Simulation summary

| Crystal | Case | Method | Remark | Result |
|---|---|---|---|---|
| amorphous InGaZnO4 (cooled at 270 K/ps) | Ga atom (bonded to 4 O at 1.87 to 1.92 Å), defect-free, quenched sample 2 | r²SCAN with semicore states | such values missed their lab check; a learned potential made the glass | ⁷¹Ga NMR quadrupolar coupling parameter C_Q 13.5 MHz |
| unsupported (001) nanosheet comprising 6 cationic layers of orthorhombic Pca21-HfO2 | polar axis [001], 1×2 slab with 2 OH⁻ added to the positively poled face and 2 H⁺ to the negatively poled face, 2 Hf replaced by Lu and 1 O removed per 52 Å² cell, Lu in the outermost cation layer of the positively poled face | LDA on r²SCAN+rVV10 geometries | the same calculation in r2SCAN+rVV10 missed its lab check; includes a lasting rearrangement of the host | segregation energy from the film's middle (negative if favorable) 0.07 eV per Lu |